We ran r²SCAN on Co5Ir2 [C2/m] and found that its shear modulus is 104 GPa and its Young's modulus is 270 GPa.